Within HSE06-D3(BJ)//r2SCAN+rVV10, the reaction O-Si(OEt)3* + N2H4 → O-Si(OEt)2(NHNH2)* + EtOH (co-reactant's ligand exchange; following O-H* + Si(OEt)4 → O-Si(OEt)3* + EtOH; the grafted Si is bonded to one O of the surface) on α-cristobalite SiO2(101) with 4.9 single silanols per nm² (1.63 nm² cell) is found to have a calculated pre-reaction bandgap of the thin slab with surface states included of 7.08 eV, a top of the slab's occupied states referenced to vacuum before the step of -7.99 eV, an energy of the slab's lowest unoccupied state relative to the vacuum level before reaction of -0.90 eV, a calculated E_LUMO − E_HOMO of the thin slab in the TS configuration (surface states counted) of 6.37 eV, a calculated thin-slab band gap with surface states for the product surface after any gaseous product has desorbed of 6.48 eV and a slab HOMO energy vs. vacuum after reaction (any gas-phase product removed) of -7.22 eV.